r²SCAN gives the V_O + 2H defect close to the Al2O3/GaN(0001) interface (a-Al2O3/GaN(0001) Ga-face, interface 1, 4.8 Å into the a-Al2O3) (remark: one site in one model; this method missed its lab check) a O-H bond length (charge state +2) of 0.973 Å, a harmonic O-H stretch wavenumber (charge state +2) of 3444 cm-1, an anharmonic O-H stretch wavenumber (charge state +2) of 3142 cm-1, a harmonic O-D stretch wavenumber (charge state +2) of 2507 cm-1 and an anharmonic O-D stretch wavenumber (charge state +2) of 2348 cm-1.
r²SCAN predicts that a vacant O site with H and F introduced, near the interface of amorphous HfO2 on amorphous InGaZnO4 (a-HfO2 side of interface 1, d = 0.0 Å) (remark: one site in one model; this method missed its lab check) has a O-H bond length (charge state +2) of 0.996 Å, a harmonic O-H stretch wavenumber (charge state +2) of 3127 cm-1, an anharmonic O-H stretch wavenumber (charge state +2) of 2749 cm-1, a harmonic O-D stretch wavenumber (charge state +2) of 2277 cm-1 and an anharmonic O-D stretch wavenumber (charge state +2) of 2081 cm-1.